Simulation summary

Crystal  Space group  System  Theory  Remark  Result
Ba5V5O14  P-3m1  N substituting for O (2-fold site), 1 in 14  AM05+U  -  density of states within about 0.4 eV of the Fermi level 0.114 states/eV per atom; spin polarisation near the Fermi level 99.23 %; net spin moment of the cell 6 μB; largest spin moment on one atom 2.326 μB
BiAs3  R-3m  (0001) surface, 3.7 Å film  WC  -  electron affinity 4.45 eV
TiVAl2  P4/mmm  Sc substituting for Ti, 1 in 9  r²SCAN  -  lattice constant a 2.742 Å; lattice constant c 8.075 Å; mean distance from the doped site to its 12 nearest neighbours 2.859 Å; change in volume per atom 1.015 %
In7Sn2  P-31m  silicon atom occupying a tin lattice site (SiSn), 1/6 substitution  PET-MAD-S 1.6 (machine-learned potential)  doubtful: it relaxed to a cell whose proportions differ from the given one's by over 8%  substitution energy 0.92 eV
VPd5  Cmmm  (010) surface, 17.1 Å film  MEAM (force field)  -  surface energy 1.77 J/m²
CaNiSb2(100) slab  P4/nmm  d_slab = 10.8 Å  SevenNet-0 (machine-learned potential)  -  surface energy 0.44 J/m²
tetragonal PbTiO3  P4mm  -  PBEsol  doubtful: it relaxed to a cell whose proportions differ from the given one's by over 8%  median energy of the optical transitions 5.653 eV
Ta2Mo5  R-3m  (10-11) surface, 11.4 Å film  r²SCAN  -  surface energy 3.44 J/m²
Sr3Au2Ga4(010) slab  C2/m  d_slab = 9.0 Å  r²SCAN  -  work function 3.30 eV
CaAl2O4  P21/m  Fe substituting for Al (site 1 of 2), 1 in 8  LDA  -  computed gap between filled and empty levels 0.471 eV
NpOs2Si2  I4/mmm  -  HSE06  -  density of states within about 0.2 eV of the Fermi level 0.407 states/eV per atom; spin polarisation near the Fermi level 3.43 %; largest spin moment on one atom 3.617 μB
Nb2MoZn  P4/mmm  titanium atom occupying a niobium lattice site (TiNb), 1/16 substitution  r2SCAN+SOC  -  density of states within about 0.4 eV of the Fermi level 0.535 states/eV per atom
Mg2Ga2S2Se3  P-3m1  -  PET-OMat-S+D3(BJ) (machine-learned potential)  -  elastic constant C44 13.17 GPa; Poisson's ratio (Hill average) 0.268
Hg2SiS4(101) slab  I-42m  d_slab = 15.1 Å  PET-OMat-S (machine-learned potential)  -  surface energy 0.09 J/m²
Ti6RhCu(100) slab  I4/mmm  d_slab = 6.4 Å  HSE06  -  density of states within about 0.2 eV of the Fermi level 0.676 states/eV per atom
La2Pd6BSn  C2/m  neutral palladium vacancy defect (VPd), supercell of 30 atoms  r²SCAN  -  mean outward shift of the defect site's first shell of neighbours -0.103 Å; largest shift of a host atom 0.282 Å